Computed values

* Si$_{6}$CN$_{7}$ (No. 6), intermediate pair configuration: DFT-PBEsol minimum C–C separation 4.020 Å
* Fe-Co-Pt-Ni compound Fe$_{2}$Co$_{2}$PtNi (No. 99), neutral cobalt vacancy (VCo) (13-fold site), 24-atom supercell, elemental reference states: DFT-PBE E$_{f}$ 1.10 eV
* (1 0 0)-oriented SnGeO$_{4}$ surface (No. 65), 12.9 Å thick layer: PBE+D3(BJ) EA 7.11 eV
* Si: DFT (LDA) highest Γ-point phonon frequency of the simulation cell 520.3 cm^-1
* corundum-type In$_{2}$S$_{3}$, mercury dopant on an indium site (HgIn), 1 out of 12: DFT-PBEsol unit-cell parameter a 6.568 Å, lattice constant c 17.64 Å, mean dopant-site bond length (CN = 6) 2.684 Å, relative change in volume per atom 0.303 %
* Bi2Te3, Sb substituting for Te (6-fold site) in a sheet, 1 in 21: optB86b-vdW work function 5.43 eV
* HfZrO$_{4}$ (hafnium zirconium oxide) (No. 59), (1 0 0)-oriented surface, 3.6 Å thick layer: DFT-PBEsol ionization potential 6.13 eV
* (10$\bar{1}$0)-oriented 4H-SiC surface, d$_{slab}$ = 10.7 Å, hydrogen termination: DFT-PBEsol ionization potential 4.96 eV
* Ba$_{2}$ZrSnO$_{6}$ (barium zirconium tin oxide) (No. 123), lutetium dopant on a barium site (LuBa), 1 out of 6: DFT-PBEsol energy of substitution 1.38 eV
* TiSSe (No. 156), antimony dopant on a selenium site (SbSe) (site 2 of 3), 8.33% Sb doping: DFT (LDA) density of states within about 0.4 eV of the Fermi energy 0.349 states/eV per atom
* moncheite (PtTe$_{2}$): DFT-PBE (remark: doubtful) density of states within about 0.4 eV of the Fermi energy 0.376 states/eV per atom
* InGaSeTe (No. 160): PBE+D3(BJ) m$_{e}$* 0.07 m₀
* TiVSi$_{4}$ (titanium vanadium silicide) (No. 11), zinc dopant on a silicon site (Zn$_{Si}$) (site 3 of 4), 6.25% Zn doping: DFT-PBEsol density of states within about 0.4 eV of the Fermi energy 0.395 states/eV per atom
* (10$\bar{1}$0)-oriented wurtzite AlP surface (No. 186), 6.6 Å thick layer: PET-OMAD-S+D3(BJ) (machine-learned potential) γ$_{surf}$ 1.15 J/m^2
* ScAl$_{2}$InN$_{4}$ (scandium aluminum indium nitride) (No. 47): DFT-r2SCAN heat of formation -1.00 eV/atom
* MgCdIn$_{4}$O$_{8}$ (magnesium cadmium indium oxide) (No. 216), neutral antisite magnesium on the indium sublattice (MgIn), 28-site supercell: DFT-r2SCAN M$_{tot}$ per cell 1 μ_B, largest on-site spin moment 0.162 μ_B
* HfZrSe$_{4}$ (hafnium zirconium selenide) (No. 164), +1.5% biaxial strain in the (0001) plane: rev-vdW-DF2 unit-cell parameter a 3.784 Å, lattice constant c 12.25 Å
* ZnHgTe2 (R3m), (11-20) surface, 11.3 Å film: HSEsol theoretical lowest direct bandgap 1.468 eV
* SnSi$_{3}$ (tin silicide) (No. 187), neutral tin vacancy (VSn), 32-site supercell: PW91 density of states within about 0.4 eV of the Fermi energy 0.163 states/eV per atom
* WMoO6 (P4cc), neutral O vacancy (next to 1 W), 32-atom cell, from the pure elements: DFT-PBE (remark: doubtful: the cell's symmetry or starting geometry may have kept it from a lower structure) E$_{f}$ 2.44 eV
* bixbyite In$_{2}$O$_{3}$ (No. 206), molybdenum dopant on an indium site (MoIn) (site 2 of 2), 1 out of 16: DFT-PBEsol (remark: doubtful: the moment doesn't fit the electron count, so bands are partly filled on this k-mesh) M$_{tot}$ per cell 2.041 μ_B, largest on-site spin moment 1.771 μ_B
* PbMnCl$_{2}$I$_{2}$ (No. 10), 2D slab, 1 layer thick: PBE+D3(BJ) magnetization M 0.83 μB per atom
* Ga3P2As (P3m1), (11-20) surface, 7.8 Å film: HSE06@PBE ionization potential 5.63 eV
* Li-Ag-Zn compound Li$_{6}$AgZn (No. 166), (10$\bar{1}$0)-oriented surface, 6.5 Å thick layer: DFT-PBEsol average nearest-neighbor distance ⟨d$_{NN}$⟩ 2.658 Å, slab thickness between the outermost nuclei 8.279 Å, closest atom–atom distance 2.469 Å
* elpasolite (K$_{2}$NaAlF$_{6}$), neutral fluorine vacancy (VF), 40-atom supercell, elemental reference states: DFT (LDA) (remark: doubtful: it includes the strain energy of another functional's geometry) E$_{f}$ 7.13 eV
* (0 1 0)-oriented MnP-type NiGe surface, 7.0 Å thick layer: PET-OMat-S (machine-learned potential) γ$_{surf}$ 1.36 J/m^2
* TiSe (P63/mmc), (10-10) surface, 5.8 Å film: PET-OMat-S (machine-learned potential) γ$_{surf}$ 0.44 J/m^2
* W-Sn compound WSn$_{2}$ (No. 180), (0001)-oriented surface, 7.5 Å thick layer: CHGNet 0.3.0 (machine-learned potential) γ$_{surf}$ 0.11 J/m^2
* Ag-Cu-Al compound AgCuAl$_{2}$ (No. 44), (1 0 0)-oriented surface, 5.8 Å thick layer: PW91 theoretical bandgap 0.00 eV
* (11$\bar{2}$0)-oriented InGaBAs$_{3}$ surface (No. 156), 5.9 Å thick layer: DFT-r2SCAN EA 4.65 eV
* FeAs$_{2}$ (iron arsenide), (100)-cut slab, thickness of about 10 Å, with substitution of the outermost As by Sb: DFT-PBEsol work function 4.43 eV
* K6SO5 (P31m): DFT (LDA) atomic volume 18.3 Å³ per atom